* Pt3Pb2Te2 (Pmmn, orthorhombic): r²SCAN+rVV10 density 12.23 g/cm³, cohesive energy 4.54 eV/atom, states at Fermi level 0.255 per eV per atom
* barium triselenide (P-421m, tetragonal): r²SCAN+rVV10 density 5.52 g/cm³, energy above competing phases -43 meV/atom, cohesive energy 3.85 eV/atom; vs lab value: density 5.52 g/cm³ (BaS3 type, X-ray powder diffraction)
* tin(II) thiocyanate (P-1, triclinic): r²SCAN+rVV10 density 2.86 g/cm³, energy above competing phases 360 meV/atom, cohesive energy 4.82 eV/atom
* lithium magnesium germanate (Pmn21, orthorhombic): DFT-r2SCAN density 3.37 g/cm³, energy above competing phases -7 meV/atom, cohesive energy 4.85 eV/atom